| Compound | Symmetry | Method | Remark | Result |
|---|---|---|---|---|
| BAlPSb | R3m, No. 160 | GGA-PBEsol | - | orientationally averaged effective hole mass (harmonic average) 0.248 mₑ; G_VRH 58.27 GPa; Hill-averaged Young's modulus 143.9 GPa; elastic constant C11 179.0 GPa; elastic constant C12 46.63 GPa |
| InSc2YN4 | I-4m2, No. 119 | optB88-vdW | - | orientationally averaged effective hole mass (harmonic average) 0.333 mₑ |
| LiNa3Cs2F6 | C2, No. 5 | GGA-PBEsol | doubtful | orientationally averaged effective hole mass (harmonic average) 2.100 mₑ |
| LiLa5S8 | I-4, No. 82 | SCAN | doubtful | orientationally averaged effective hole mass (harmonic average) 1.013 mₑ |
| CsNaPtH2 | R3m | r2SCAN meta-GGA | doubtful: two programs disagree under PBEsol | orientationally averaged effective hole mass (harmonic average) 5.211 mₑ |
| ordered Ge0.7Si0.3 | R3m, No. 160 | GGA-PBEsol | - | orientationally averaged effective hole mass (harmonic average) 0.092 mₑ; G_VRH 53.90 GPa; Hill-averaged Young's modulus 130.7 GPa; elastic constant C11 155.6 GPa; elastic constant C12 40.79 GPa |
| SnCdAgNaS4 | I-4, No. 82 | r2SCAN meta-GGA | doubtful | orientationally averaged effective hole mass (harmonic average) 0.662 mₑ |
| KNaIn2Br4 | P2/m | r2SCAN meta-GGA | - | orientationally averaged effective hole mass (harmonic average) 0.997 mₑ; maximum zone-centre phonon frequency ω_max of the modelled cell 143.3 cm⁻¹ |